| Formula | Case | Theory | Remark | ΔG at 25 °C from the lower to the upper of the two points defining the ωB97M-V barrier [kJ/mol] |
|---|---|---|---|---|
| wet-etch step in which aqueous F⁻ breaks the Sn-O bond of the SnO2 cluster model Sn(OH)F2-OSn(OH)3 | 3 further explicit waters, etchant at 1 mol/L, a path on which the metal first binds the new group | B3LYP-D4/C-PCM | this method missed its lab check; the metal has fewer neighbors than in many solids, so may react far more easily than its film; the metal may hold too few waters; ωB97M-V's barriers on metals are below measured ones; forms with a further bridge, which can be much lower, were left out | 69.9 |